First-principles data

LiMgNb3O9 (space group P3c1) by r2SCAN -> net spin moment 0.0 μB/atom
KMo3S6 (space group P-62m) by r²SCAN+rVV10 -> maximum plasma frequency over all directions 2.37 eV, plasma frequency anisotropy (ω_p,max − ω_p,min) 0.84 eV
Cs4PdGa5 (space group I4mm) by r2SCAN -> total solar absorptance of a smooth, flat surface 54 %, plasmonic figure of merit −ε′/ε″ at 633 nm 0.08, reflectivity at 633 nm 55 %, luminous transmittance in daylight (10 nm film) 31 %, ΔR between polarizations at 633 nm 2 points, average interband ε_2 from 800 to 2500 nm 9.0
GaAlS3 (space group Cc) by HSE06 -> calculated band gap E_g 3.5 eV
LaSbF6 (space group Amm2) by HSE06 -> calculated band gap E_g 6.1 eV
Zr3Mo3Si2P (space group P-62m) by PBE -> spin polarization of the current (negative for minority spin) 0.0 %
scotlandite (PbSO3) by r2SCAN -> conduction-band density of states effective mass 0.972 m_0, minimum directional electron effective mass 0.545 m_0, largest principal value of the conduction-band effective mass tensor 1.615 m_0, energy of the next band above the CBM at the same k-point, relative to the CBM 0.47 eV, hole density-of-states effective mass 2.549 m_0, smallest principal effective mass of holes 1.195 m_0
Ag2PbBr4 (space group I4/mmm), compare: mixture by LDA against the same mixture -> formation energy with respect to competing phases (LDA) 52 meV atom⁻¹
BaBi4Sb3 (space group Pm-3m) by r2SCAN -> spectral width of the hyperbolic region 0.00 eV, smallest eigenvalue of the plasma frequency tensor 4.74 eV, ΔR between polarizations at 633 nm 0 points
BaAsH (space group Cmcm) by r2SCAN -> net spin moment 0.0 μB/atom
La4Zn (space group I4/mmm) by r2SCAN -> volumetric mass density 6.26 g/cm³, energy of cohesion 3.57 eV per atom
CdAlSbS (space group R3m) by r²SCAN+rVV10 -> formation energy -0.6 eV per atom